Simulation summary

Sn2TaNbO7 (Cm) was studied in SevenNet-l3i5 (machine-learned potential), where its modulus of rigidity (Hill average) equals 35.52 GPa, its isotropic Young's modulus in the Voigt–Reuss–Hill (VRH) scheme equals 92.05 GPa, its maximum phonon frequency at Γ (simulation cell) equals 763.1 cm^-1, its mixing energy relative to Sn2Nb2O7 and Sn2Ta2O7 in the C2/m structure equals 0.541 meV/atom, its Poisson's ratio (Voigt–Reuss–Hill average) equals 0.296 and its vL (polycrystal) equals 4.294 km/s.

Within HSE06 hybrid DFT, Hg2MnZnS2Se2 (Cm) (remark: not the ground state) is found to have a volume of 25.1 Å^3/atom.

RbCs2P (Fm-3m) was studied in MACE-MPA-0+D3(BJ) (machine-learned potential), where its lowest optical phonon frequency at Γ (imaginary shown as negative) equals 72.91 cm^-1.

Within PET-OMat-S (machine-learned potential), Ti2Ag (I4/mmm) is found to have a volume of 17.3 Å^3/atom.

Within HSE06 hybrid DFT, PtPd3Ge2Si2 (Amm2) (on the lattice of PtNi3Ge2Si2) is found to have a calculated energy gap of 0.00 eV.

Within DFT (PBEsol), Cd3Hg2ZnS6 (P3m1) is found to have a lowest optical phonon frequency at Γ (imaginary shown as negative) of 21.19 cm^-1.

Within HSE06 hybrid DFT, Cd4ZnS4Te (I-4m2) is found to have a calculated energy gap of 1.29 eV.

Within DFT (PBEsol), C9Si (R3m) is found to have a calculated energy gap of 0.53 eV.

Within r2SCAN meta-GGA, CsRb3K2As2 (P3m1) (-1% uniaxial strain along [0001]) is found to have an E_strain of 0.310 meV/atom and a uniaxial stress (+ tensile, − compressive) of -0.244 GPa.

Rb5NaO2Te (P4/mmm) was studied in DFT-LDA, where its electron effective mass m* equals 0.33 m_e.

Within r2SCAN+D3(BJ), zirconium disulfide (R-3m) (biaxial ε∥ = +1%, (0001) plane) is found to have a volume of 23.3 Å^3/atom.

Within BLYP, RhPt2Zn (C2/m) is found to have a volume of 15.7 Å^3/atom.